When cyclo[C(CHCH2)CHCHCHCH](ads) → cyclo[C(CHCH)CHCHCHCH](ads) + H(ads) over Al-terminated RuAl (100) is calculated with rev-vdW-DF2 (remark: not checked against measurements), the reaction energy for separately adsorbed reactants and products is 0.70 eV.

When NH3* + O* -> NH2* + OH* on N/Ti-terminated TiN (100) is calculated with r2SCAN+rVV10//rev-vdW-DF2 (remark: not checked against measurements), the reaction energy for separately adsorbed reactants and products is 0.14 eV.

We ran optB88-vdW//rev-vdW-DF2 on the surface reaction Mo(CH3)F5(ads) + H(ads) → MoF5(ads) + CH4(ads) on Mo(321) (remark: this method puts whole depositions too far uphill) and found that its reaction energy for separately adsorbed reactants and products is -0.76 eV.

We ran HSE06-D3(BJ)//r2SCAN+rVV10 on the reaction O-H* + MoO2Cl2 → O-MoO2Cl* + HCl at a full inhibitor layer of butylphosphonic acid (bound by BuPO3H2 + OH* → PC4H10O3* + H2O; 3.4 per nm²) on amorphous TiO2 surface with an OH density of 4.1 nm⁻² (in-plane cell area 1.46 nm²) (remark: not checked against measurements; one patch of a glass that a learned potential made; the separated products may be too high) and found that its reaction energy between isolated reactants and isolated products is 1.69 eV.

We ran HSE06-D3(BJ)//r2SCAN+rVV10 on the reaction O-H* + MoO2Cl2 → O-MoO2Cl* + HCl (first ligand exchange) on hydroxylated bixbyite In2O3(111) with 3.4 bridging OH/nm² (in-plane supercell area 1.78 nm²) (remark: not checked against measurements) and found that its energy of the separated products relative to the separated reactants is -1.29 eV, its E_rxn at the most stable site found (separated products vs. separated reactants) is -1.44 eV, its energy of reaction from isolated reactants to adsorbed products, before any product desorbs is -1.63 eV and its energy required to desorb the gaseous product is 0.34 eV.

We ran r2SCAN+rVV10//rev-vdW-DF2 on the splitting of adsorbed SiI3N(CH3)2 into adsorbed SiI2N(CH3)2 and one iodine adatom on the silicon-terminated (210) face of TiSi (axis lengths b < c < a) (remark: not checked against measurements) and found that its reaction energy for separately adsorbed reactants and products is -1.67 eV.

When the surface dissociation step CH3CH2CH2* + * → CH3CHCH2* + H* on Co/Si-terminated CoSi(100) is calculated with rev-vdW-DF2 (remark: not checked against measurements), the reaction energy for separately adsorbed reactants and products is 0.10 eV.

When the reaction SiClI2* → SiClI* + I* on Si-terminated hexagonal MoSi2(10-11) is calculated with optB88-vdW//rev-vdW-DF2 (remark: not checked against measurements; the surface itself rearranges), the reaction energy for separately adsorbed reactants and products is -0.87 eV.

When the reaction B-O + H2O → B-OH + H-O of one molecule with one B-O bond in borophosphosilicate glass with three B and two P to 14 Si (modelled as Si28B6P4O75) (at one 1.35 Å bond picked as typical, with the attacked B bonded to 3 O, and the leaving O to 1 B and 1 Si at an angle of 142° to the bond) is calculated with r2SCAN on r2SCAN+rVV10 geometries (remark: the same calculation in r2SCAN+rVV10 missed its lab check on reaction energies; the glass is a bond-switching model), the energy of the product minus that of the free molecule plus the empty glass is -0.05 eV.

When the reaction [C6H5S]* + Mo(CO)6 → [C6H5S]Mo(CO)5* + CO at a full inhibitor layer of benzenethiol (bound by PhSH + NH2* → C6H5S* + NH3; 3.4 per nm²), less one molecule per cell, on a-Si3N4 with 4.3 NH2/nm² and 4.3 NH/nm² (in-plane cell area 1.16 nm²) is calculated with r2SCAN+rVV10 (remark: not checked against measurements; its edge-sharing tetrahedra may be unusually reactive; one patch of a glass that a learned potential made; the slab has a lower form), the ΔE_rxn (separated reactants → adsorbed products) is 1.34 eV and the reaction energy between isolated reactants and isolated products is 1.35 eV.

When *CHCHCHC → *CHCHCC + *H on Al3Ti(110) (Al-terminated) is calculated with RPBE//rev-vdW-DF2 (remark: not checked against measurements), the reaction energy for separately adsorbed reactants and products is 0.82 eV.

When the reaction Al(N(CH3)2)(C2H5)2* → Al(N(CH3)2)(C2H5)* + C2H5* on Al-terminated Al3Ta(110) is calculated with r2SCAN+rVV10//rev-vdW-DF2 (remark: this method puts whole depositions too far uphill), the reaction energy for separately adsorbed reactants and products is 0.19 eV.

We ran optB88-vdW//rev-vdW-DF2 on the reaction IrCp(CO)2* → Ir(cyclo[CCHCHCHCH])(CO)2* + H* on Si-terminated IrSi(011) (axes b < a < c) (remark: this method puts whole depositions too far uphill) and found that its reaction energy for separately adsorbed reactants and products is -0.40 eV.

We ran RPBE//rev-vdW-DF2 on the reaction Ru(Cp)* + H* → Ru* + CpH* on Ru(0001) (remark: this method puts whole depositions too far uphill) and found that its reaction energy for separately adsorbed reactants and products is 1.18 eV.

We ran RPBE//rev-vdW-DF2 on *SiFI3 → *SiI3 + *F on NiSi2(111) (Si-terminated) (remark: not checked against measurements) and found that its reaction energy for separately adsorbed reactants and products is -0.98 eV.

We ran r2SCAN+rVV10//rev-vdW-DF2 on CH3(a) → CH2(a) + H(a) on the W(110) facet (remark: not checked against measurements) and found that its reaction energy for separately adsorbed reactants and products is -0.52 eV.

We ran RPBE//rev-vdW-DF2 on the reaction BHOC(CF3)(CHC(CF3)(O))* → BOC(CF3)(CHC(CF3)(O))* + H* on Ir(111) (remark: not checked against measurements) and found that its reaction energy for separately adsorbed reactants and products is -0.47 eV.

We ran optB88-vdW//rev-vdW-DF2 on Rh(CH3)F5(a) → RhF5(a) + CH3(a) on the rhodium (111) surface (remark: this method puts whole depositions too far uphill) and found that its reaction energy for separately adsorbed reactants and products is -0.41 eV.

When the etch step *CuBr + *Br → CuBr2(g) (the Cu is an adatom, and takes Br from the terrace) on Cu(111) at a terrace loading of 1.1 Br/nm² (0.88 nm² slab cell) is calculated with rev-vdW-DF2//r2SCAN+rVV10 (remark: not checked against measurements; its electronic state is in doubt; the open-shell product is less sure), the energy of reaction with the products at infinite separation is 2.90 eV and the E_des(product) is 2.96 eV.

We ran r2SCAN+rVV10 on the reaction O-H* + Hf(NMe2)4 → O-Hf(NMe2)3* + HNMe2 (Hf(NMe2)4 = tetrakis(dimethylamido)hafnium) at a full inhibitor layer of pivalic acid (bound by tBuCOOH + OH* → C5H9O2* + H2O; 2.8 per nm²), less one molecule per cell, on amorphous SiO2 surface with an OH density of 4.1 nm⁻² (in-plane cell area 1.45 nm²) (remark: not checked against measurements; one patch of a glass that a learned potential made; the slab has a lower form) and found that its ΔE_rxn (separated reactants → adsorbed products) is -2.07 eV and its reaction energy between isolated reactants and isolated products is -1.31 eV.

We ran optB88-vdW//r2SCAN+rVV10 on the reaction RuO4 → RuO3* + O* (with further changes of bonds, opening one of the surface's Si-Si bonds, with one of its O inserted into a bond of the surface) on Si(100)-2×1:H, with a single H on every dimer atom (in-plane cell area 1.18 nm²) (remark: not checked against measurements; other bonds change too; the path was followed in a higher electronic state) and found that its ΔE_rxn (separated reactants → adsorbed products) is -3.90 eV.

When the reaction Ni(NO)* → Ni* + NO* on Ni-terminated δ-Ni2Si(100) (axes b < a < c) is calculated with optB88-vdW//rev-vdW-DF2 (remark: this method puts whole depositions too far uphill), the reaction energy for separately adsorbed reactants and products is 0.09 eV.

We ran r2SCAN+rVV10//rev-vdW-DF2 on C2(ads) → 2 C(ads) on Pt(111) (remark: not checked against measurements) and found that its reaction energy for separately adsorbed reactants and products is -1.44 eV.

We ran rev-vdW-DF2//r2SCAN+rVV10 on the reaction O-H* + WCl5 → O-WCl4* + HCl at a full inhibitor layer of (dimethylamino)trimethylsilane (bound by SiMe3(NMe2) + H* → SiC3H9* + C2H7N; 2.7 per nm²) on amorphous Al2O3 surface with an OH density of 7.2 nm⁻² (in-plane cell area 1.11 nm²) (remark: not checked against measurements; one patch of a glass that a learned potential made; the slab has a lower form) and found that its ΔE_rxn (separated reactants → adsorbed products) is 0.25 eV and its reaction energy between isolated reactants and isolated products is -0.07 eV.